Simulation summary

pyridine adsorbed on Ge(110), with one H on each top Ge atom, adsorbed without dissociation, 0.74/nm² | r2SCAN+rVV10 | minimum nonbonded N(ads)···Ge(surf) distance: 3.54 angstrom